Computed values

NiCuTe (F4̄3m), under 10 GPa | TM | average DOS within approximately ±0.2 eV of the Fermi level: 0.441 states/eV per atom | average vF: 6.913 10⁵ m/s
SnGeAs₂ (I4̄2d) | r2SCAN (remark: doubtful: it relaxed to a cell whose proportions differ from the given one's by over 8%) | average DOS within approximately ±0.2 eV of the Fermi level: 0.256 states/eV per atom | elastic modulus C11: 89.93 GPa | elastic modulus C12: 50.48 GPa | elastic modulus C13: 35.10 GPa | elastic modulus C33: 30.13 GPa | elastic modulus C44: 18.09 GPa